Calculated properties

* SiIN(C(CH3)(NCH(CH3)2))(CH(CH3)2) adsorbed on Co/Si-terminated CoSi(100): rev-vdW-DF2 (remark: this method missed its lab check) formation energy (against CH4(g), NH3(g), SiH4(g), HI(g) and H2(g)) 3.12 eV
* dissociation of adsorbed CH3CHOH into adsorbed CH2CHOH and H on Ni(111): harmonic transition-state theory on optB88-vdW//rev-vdW-DF2 (remark: the same calculation in rev-vdW-DF2 missed its lab check on barriers) log10 of the forward rate constant in s⁻¹ (200 °C) 7.8, log10 of the forward rate constant in s⁻¹ (300 °C) 8.7, log10 of the forward rate constant in s⁻¹ (400 °C) 9.3, log10 of the backward rate constant in s⁻¹ (300 °C, per site at unit coverages) 6.3
* the reaction Ti(cyclo[CCHCHCHCH])* → Ti* + cyclo[CCHCHCHCH]* on Si-terminated C54-TiSi2(111) precovered with 2.2 Ti(Cp) per nm², 1.82 nm² cell: RPBE//rev-vdW-DF2 (remark: only an estimate, as no saddle converged) activation barrier from the adsorbed reactant 2.01 eV
* wurtzite gallium(III) nitride, scandium incorporated on the gallium sublattice (ScGa), neutral, 1e20 defects/cm³, 300 K, relaxation-time approximation: HSE06 (partly with r2SCAN force constants) + T-matrix and Boltzmann transport (remark: the same calculation in r2SCAN missed its lab check; from a small supercell, whose images affect the defect strongly) phonon frequency (below which 50% of the heat is carried) 2.8 THz, phonon mean free path (below which 50% of the heat is carried) 420 nm
* bare W(110), surface W atom (bonded to 10 W, and to Cl and B of the adsorbate; 0.1 Å above the adsorbate-free surface's top heavy atom; one of 3 alike) beside intact adsorbed BCl3, coverage 0.88 per nm²: PBEsol ΔSCF on r2SCAN+rVV10 geometries (remark: its lab check passed, but had no case like this; at best metastable, as a reacted form is lower) core-level W 4f7/2 binding energy (from the Fermi level, calibrated to one measured line) 31.38 eV, core-level W 4f7/2 binding-energy shift (relative to the substrate's own line) -0.01 eV
* Ga2O3 with an amorphous structure, O atom (bonded to 4 Ga at 1.93 to 2.06 Å), defect-free, quenched sample 4: r2SCAN (remark: such values missed their lab check; a learned potential made the glass; the sign means little, as η is near 1) quadrupole coupling C_Q of ¹⁷O -1.84 MHz, field-gradient asymmetry η 0.98
* gas-phase reaction BH2(vinyl) → BH3 + C2H2: transition-state theory on PBE0-D3(BJ)//ωB97M-V (remark: not checked against measurements; the saddle lies below the separated products) log10 of the high-pressure rate constant in s⁻¹ (200 °C) -8.8, log10 of the high-pressure rate constant in s⁻¹ (300 °C) -4.4, log10 of the high-pressure rate constant in s⁻¹ (400 °C) -1.3
* gaseous Si(CF3), name: (trifluoromethyl)silicon: r2SCAN-D4//ωB97X-D3(BJ) (remark: not checked against measurements) vertical ionization energy 8.62 eV, adiabatic ionization energy (the cation is rearranged) 6.76 eV, vertical electron affinity 1.86 eV, anion vertical detachment energy 2.14 eV
* gas-phase dissociation ZnEt(OSiH3) → ZnEt + SiH3O: r2SCAN-D4//ωB97X-D3(BJ) (remark: not checked against measurements) bond dissociation energy at 0 K 4.43 eV
* vacancy-compensated Mg-doped Pca2₁ HfO2, Mg on 9.38% of cation sites and vacancies on 4.69% of O sites, stress-free, one quasi-random Hf29Mg3O61 cell: LDA (remark: not checked against measurements) mean optical permittivity 4.94
* In-Ga-O in the amorphous phase (In:Ga at. ratio 3:1), Ga atom (neighbours O at 1.88, 1.90, 1.93, 1.95 and 2.12 Å; nearest metal In at 3.05 Å), defect-free, quenched sample 1: LAK ΔSCF on r2SCAN geometries (remark: not checked against measurements; a learned potential made the glass) core-level Ga 2p binding-energy shift (relative to its element's mean in the defect-free film) -0.33 eV
* wurtzite ZnO with Ga on 8.33% of the cation sites and compensating vacancies on 4.17% of the cation sites, stress-free, one quasi-random Zn42Ga4O48 cell: PBEsol (remark: not checked against measurements; the gap is narrow, which makes responses unsure) static permittivity perpendicular to c (at fixed strain) 9.85, static permittivity along c (at fixed strain) 11.14